Relaxed structures from a DFT study of the step H* + H* → H2(g) (at two neighbouring top atoms (Ge-H and Ge-H)) on H-covered Si(111)

They can include metastable forms, forms that only their symmetry keeps from distorting, and reference structures, such as a clean host or a free molecule. Many lattices were held, and may come from another functional. Learned potentials proposed many of the starting structures, and made any amorphous part.

A slab (2 Ge, 18 H and 70 Si atoms), relaxed in r2SCAN+rVV10 with the first 27 atoms held:
90
Lattice="11.5311 0 0 -5.7655 9.9862 0 0 0 23" pbc="T T F"
H 0 0 4.75
H 3.844 0 4.75
H 7.687 0 4.75
H -1.922 3.329 4.75
H 1.922 3.329 4.75
H 5.765 3.329 4.75
H -3.844 6.657 4.75
H 0 6.657 4.75
H 3.844 6.657 4.75
Si 0 0 6.24
Si 3.844 0 6.24
Si 7.687 0 6.24
Si -1.922 3.329 6.24
Si 1.922 3.329 6.24
Si 5.765 3.329 6.24
Si -3.844 6.657 6.24
Si 0 6.657 6.24
Si 3.844 6.657 6.24
Si 0 2.219 7.025
Si 3.844 2.219 7.025
Si 7.687 2.219 7.025
Si -1.922 5.548 7.025
Si 1.922 5.548 7.025
Si 5.766 5.548 7.025
Si -3.844 8.877 7.025
Si 0 8.877 7.025
Si 3.844 8.877 7.025
Si 0 2.22 9.374
Si 3.844 2.22 9.373
Si 7.688 2.219 9.373
Si -1.921 5.548 9.373
Si 1.922 5.548 9.374
Si 5.766 5.548 9.371
Si -3.843 8.877 9.371
Si 0.001 8.877 9.373
Si 3.844 8.878 9.373
Si 1.922 1.109 10.157
Si 5.766 1.109 10.158
Si 9.61 1.11 10.16
Si 0.001 4.438 10.162
Si 3.844 4.439 10.157
Si 7.688 4.439 10.156
Si -1.921 7.768 10.155
Si 1.923 7.767 10.16
Si 5.767 7.767 10.153
Si 1.923 1.108 12.508
Si 5.767 1.109 12.51
Si 9.611 1.109 12.512
Si 0.002 4.438 12.515
Si 3.846 4.439 12.509
Si 7.689 4.438 12.507
Si -1.921 7.767 12.506
Si 1.924 7.767 12.512
Si 5.768 7.766 12.503
Si 7.689 0 13.297
Si -1.922 3.329 13.296
Si 1.926 3.326 13.295
Si 5.768 3.328 13.293
Si -3.842 6.657 13.291
Si 0 6.659 13.295
Si 3.848 6.658 13.293
Si -5.763 9.982 13.292
Si -1.92 9.985 13.294
Si 1.948 3.311 15.64
Si 5.768 3.329 15.643
Si 9.589 3.34 15.645
Si -3.841 6.656 15.641
Si -0.02 6.668 15.643
Si 3.869 6.668 15.641
Si -1.92 9.984 15.644
Si 1.924 9.985 15.648
Si 5.768 9.954 15.639
Ge 0 2.207 16.427
Si 3.857 2.212 16.408
Si 7.684 2.218 16.408
Ge 1.929 5.548 16.427
Si 5.775 5.547 16.406
Si -1.929 5.551 16.409
Si -3.838 8.868 16.406
Si -0.001 8.88 16.408
Si 3.847 8.873 16.408
H 3.854 2.214 17.904
H 7.684 2.221 17.904
H 5.774 5.548 17.901
H -1.929 5.552 17.904
H -3.84 8.869 17.901
H -0.002 8.878 17.904
H 3.851 8.872 17.903
H 0.003 2.207 17.969
H 1.93 5.548 17.969

A slab (2 Ge, 18 H and 70 Si atoms), relaxed in rev-vdW-DF2 with the first 27 atoms held:
90
Lattice="11.5311 0 0 -5.7655 9.9862 0 0 0 23" pbc="T T F"
H 0 0 4.75
H 3.844 0 4.75
H 7.687 0 4.75
H -1.922 3.329 4.75
H 1.922 3.329 4.75
H 5.765 3.329 4.75
H -3.844 6.657 4.75
H 0 6.657 4.75
H 3.844 6.657 4.75
Si 0 0 6.24
Si 3.844 0 6.24
Si 7.687 0 6.24
Si -1.922 3.329 6.24
Si 1.922 3.329 6.24
Si 5.765 3.329 6.24
Si -3.844 6.657 6.24
Si 0 6.657 6.24
Si 3.844 6.657 6.24
Si 0 2.219 7.025
Si 3.844 2.219 7.025
Si 7.687 2.219 7.025
Si -1.922 5.548 7.025
Si 1.922 5.548 7.025
Si 5.766 5.548 7.025
Si -3.844 8.877 7.025
Si 0 8.877 7.025
Si 3.844 8.877 7.025
Si 0 2.22 9.382
Si 3.844 2.22 9.382
Si 7.688 2.219 9.382
Si -1.921 5.548 9.382
Si 1.922 5.548 9.382
Si 5.766 5.548 9.381
Si -3.843 8.877 9.38
Si 0.001 8.877 9.382
Si 3.843 8.877 9.382
Si 1.922 1.109 10.175
Si 5.767 1.109 10.176
Si 9.611 1.11 10.178
Si 0.001 4.438 10.18
Si 3.844 4.439 10.176
Si 7.688 4.439 10.174
Si -1.921 7.767 10.174
Si 1.923 7.767 10.178
Si 5.767 7.767 10.171
Si 1.924 1.109 12.536
Si 5.768 1.109 12.537
Si 9.612 1.109 12.539
Si 0.002 4.438 12.542
Si 3.846 4.439 12.537
Si 7.688 4.439 12.534
Si -1.921 7.768 12.533
Si 1.924 7.767 12.539
Si 5.768 7.767 12.53
Si 3.846 0 13.329
Si 7.69 0 13.332
Si -1.922 3.33 13.332
Si 1.927 3.327 13.333
Si 5.768 3.329 13.33
Si -3.842 6.657 13.327
Si 0 6.659 13.332
Si 3.849 6.659 13.33
Si -5.762 9.983 13.33
Si 3.845 0 15.688
Si 7.691 0 15.691
Si 1.949 3.315 15.689
Si 5.768 3.33 15.688
Si 9.587 3.344 15.689
Si -3.842 6.658 15.684
Si -0.022 6.672 15.69
Si 3.871 6.672 15.687
Si 5.769 9.958 15.687
Ge -0.001 2.213 16.491
Si 3.858 2.213 16.464
Si 7.683 2.219 16.463
Si 5.775 5.548 16.462
Si -1.931 5.555 16.464
Ge 1.929 5.555 16.492
Si -3.837 8.87 16.462
Si -0.001 8.883 16.463
Si 3.848 8.877 16.464
H 0.001 2.212 18.047
H 3.857 2.213 17.973
H 7.684 2.221 17.971
H 5.776 5.55 17.97
H -1.932 5.555 17.973
H 1.931 5.554 18.048
H -3.838 8.869 17.97
H -0.003 8.882 17.972
H 3.851 8.874 17.973

A slab (2 Ge, 18 H and 70 Si atoms), relaxed in PBEsol with the first 27 atoms held:
90
Lattice="11.5311 0 0 -5.7655 9.9862 0 0 0 23" pbc="T T F"
H 0 0 4.75
H 3.844 0 4.75
H 7.687 0 4.75
H -1.922 3.329 4.75
H 1.922 3.329 4.75
H 5.765 3.329 4.75
H -3.844 6.657 4.75
H 0 6.657 4.75
H 3.844 6.657 4.75
Si 0 0 6.24
Si 3.844 0 6.24
Si 7.687 0 6.24
Si -1.922 3.329 6.24
Si 1.922 3.329 6.24
Si 5.765 3.329 6.24
Si -3.844 6.657 6.24
Si 0 6.657 6.24
Si 3.844 6.657 6.24
Si 0 2.219 7.025
Si 3.844 2.219 7.025
Si 7.687 2.219 7.025
Si -1.922 5.548 7.025
Si 1.922 5.548 7.025
Si 5.766 5.548 7.025
Si -3.844 8.877 7.025
Si 0 8.877 7.025
Si 3.844 8.877 7.025
Si 0 2.22 9.374
Si 3.844 2.22 9.374
Si 7.688 2.219 9.373
Si -1.921 5.548 9.373
Si 1.922 5.549 9.374
Si 5.766 5.548 9.372
Si -3.843 8.877 9.372
Si 0.001 8.877 9.373
Si 3.844 8.878 9.373
Si 1.922 1.11 10.158
Si 5.767 1.109 10.159
Si 9.61 1.11 10.161
Si 0.001 4.438 10.162
Si 3.844 4.439 10.158
Si 7.688 4.439 10.157
Si -1.921 7.767 10.156
Si 1.923 7.767 10.16
Si 5.767 7.767 10.155
Si 1.924 1.11 12.511
Si 5.767 1.109 12.511
Si 9.611 1.11 12.514
Si 0.002 4.439 12.517
Si 3.846 4.439 12.511
Si 7.689 4.439 12.509
Si -1.921 7.768 12.508
Si 1.924 7.768 12.514
Si 5.768 7.767 12.506
Si 3.846 0 13.296
Si 7.689 0 13.299
Si -1.922 3.33 13.299
Si 1.926 3.328 13.298
Si 5.768 3.329 13.295
Si -3.842 6.658 13.294
Si 0 6.66 13.297
Si 3.848 6.659 13.296
Si -5.763 9.984 13.295
Si 3.845 0 15.647
Si 1.947 3.316 15.645
Si 5.768 3.33 15.646
Si 9.59 3.341 15.647
Si -3.842 6.658 15.644
Si -0.02 6.67 15.646
Si 3.869 6.67 15.644
Si 5.769 9.961 15.644
Si 7.69 0 15.65
Ge 0 2.213 16.436
Si 3.857 2.214 16.412
Si 7.684 2.219 16.411
Si 5.775 5.548 16.409
Si -1.929 5.553 16.412
Ge 1.928 5.553 16.436
Si -3.838 8.87 16.409
Si -0.001 8.881 16.412
Si 3.848 8.876 16.412
H 3.855 2.214 17.921
H 7.684 2.222 17.92
H 5.775 5.548 17.918
H -1.929 5.554 17.921
H -3.839 8.87 17.918
H -0.002 8.879 17.92
H 3.852 8.874 17.92
H 0.003 2.212 17.984
H 1.93 5.553 17.984
